First-principles data

r2SCAN+rVV10 gives La-substituted polar orthorhombic Hf₀.₇₅Zr₀.₂₅O₂ with La on 12.5% of cation sites and 3.12% of the O sites vacant to compensate it (0 GPa, Hf₂₁Zr₇La₄O₆₂ quasirandom supercell, single configuration, single domain, 1-axis on the long axis, 3-axis on the polarization vector as defined from cubic fluorite) (remark: not checked against measurements; uncertain, as one strain is very soft; functionals disagree widely) a d33 of 4.8 pm/V.